Simulation summary

Calculations on a Ti_{Hf}-C_{O} pair in monoclinic hafnium oxide (charge +1, spin 1/2, on the O site with 3 Hf at a mean 2.08 Å, about C1 symmetry, nucleus: O with 3 Hf at 2.03 to 2.13 Å, 2.82 Å from the atom with the most spin) with PBEsol on HSE06 geometries (remark: this charge is never the stable one) yield an isotropic ¹⁷O hyperfine coupling a of -14.6 MHz, an axial ¹⁷O hyperfine coupling b (A∥ = a + 2b) of -4.80 MHz, a quadrupole coupling eQVzz/h of ¹⁷O of 0.70 MHz and a net spin on the atom (in its Voronoi cell) of 0.036 electrons. Calculations on a Ru_{Zr} center in monoclinic zirconia [P21/c, No. 14] (charge -1, spin 1/2, about C1 symmetry, nucleus: O with 3 Zr at 2.13 to 2.28 Å and 1 Ru at 2.23 Å, 2.23 Å from the atom with the most spin) with PBEsol on HSE06 geometries yield an isotropic ¹⁷O hyperfine coupling a of -5.89 MHz, an axial ¹⁷O hyperfine coupling b (A∥ = a + 2b) of -2.37 MHz, a quadrupole coupling eQVzz/h of ¹⁷O of -2.21 MHz and a net spin on the atom (in its Voronoi cell) of 0.015 electrons. With r2SCAN on HSE06 geometries, we obtain for Si on Ge's site next to a vacancy of Ge in rutile GeO2 [P42/mnm] (charge -3, spin 1/2, about C1 symmetry, nucleus: O with 1 Si at 1.80 Å and 2 Ge at 1.90 to 1.96 Å, 2.32 Å from the atom with the most spin) (remark: in a test radical the isotropic part was over 25% off the all-electron value) an isotropic ¹⁷O hyperfine coupling a of -33.2 MHz and an axial ¹⁷O hyperfine coupling b (A∥ = a + 2b) of -24.0 MHz. Calculations on an Ir_{i} center in α-quartz silica (charge +2, spin 1/2, about C1 symmetry, nucleus: O with 2 Si at 1.68 to 1.70 Å and 1 Ir at 2.19 Å, 2.19 Å from the atom with the most spin) with DD-PBE0 on HSE06 geometries yield an isotropic ¹⁷O hyperfine coupling a of -2.20 MHz, an axial ¹⁷O hyperfine coupling b (A∥ = a + 2b) of -0.74 MHz, a quadrupole coupling eQVzz/h of ¹⁷O of 6.44 MHz and a net spin on the atom (in its Voronoi cell) of 0.002 electrons.